When Zr3PtSe8 (space group P-3m1) is calculated with HSE06+D3(BJ) (remark: doubtful: the gap is so narrow that the bands may be crossed or inverted), the computed minimum direct band gap is 1.098 eV.